Compound	Symmetry	Case	Theory	Result
Mg3BN3	P4/mmm	+1% biaxial strain in the (001) plane	LDA	strain energy E_s 1.929 meV/atom; half-trace of the in-plane stress tensor (compression negative) 2.882 GPa
ordered Sc0.5In0.5YN2	Cm, monoclinic	-	PBE0	computed bandgap 2.70 eV